rev-vdW-DF2 run on a 3-atom Fe cluster on a free monolayer of MoS2, with one top S in 16 missing, lowest form found, unreacted with the surface (remark: the same calculation in r2SCAN+rVV10 missed its lab check; rests on an intact structure that is metastable against reacting with the surface) finished: formation energy per atom relative to the bulk metal = 1.50 eV, average binding energy per atom of the supported cluster, free-atom reference (positive = bound) = 3.54 eV